1. trigonal LuCuNCl in P3m1, #156: GW (G0W0 from PBE) (remark: doubtful) calculated lowest direct bandgap 2.930 eV
2. perovskite NaSbO3 in Pnma, started as Pnma: DFT (PBEsol) calculated lowest direct bandgap 1.456 eV; vs measured: NaSbO3 (ilmenite, R-3): band gap 3.6 eV
3. A-type Y2O3 in P-3m1, #164: GW (G0W0 from PBEsol) calculated lowest direct bandgap 6.152 eV; vs measured: Y2O3 (Ia-3): band gap 5.6 eV (approximate)
4. rhombohedral Sr3MgPtO6 in R-3c, #167, -2.4% [1-100] uniaxial strain: DFT (PBE) calculated lowest direct bandgap 2.585 eV
5. rhombohedral AgLiNb2O6 in R3, #146: mBJ calculated lowest direct bandgap 2.287 eV
6. cubic Mg3ZnO4 in Pm-3m, #221, +0.8% equibiaxial strain in (001): SCAN calculated lowest direct bandgap 4.181 eV
7. In3Ag5O4 in Cm: rev-vdW-DF2 calculated lowest direct bandgap 0.489 eV
8. rhombohedral Y2ScInN4 in R3m, #160: RPBE calculated lowest direct bandgap 1.555 eV
9. rhombohedral BaTiO3 in R3m, #160, -1.5% equibiaxial strain in (0001): GW (G0W0 from PBE) calculated lowest direct bandgap 3.917 eV; vs measured: unstrained BaTiO3 (P4mm): smallest direct gap 3.05 eV (298 K, optical absorption)
10. 2H-CuAlO2: SCAN calculated lowest direct bandgap 2.828 eV
11. monoclinic HfZrS4 in P2/m, #10, sheared by +2.25% between the [010] and [100] axes: r2SCAN meta-GGA calculated lowest direct bandgap 1.197 eV
12. rhombohedral Sn2GeSi in R3m, #160, under 1 GPa pressure: r2SCAN meta-GGA calculated lowest direct bandgap 0.228 eV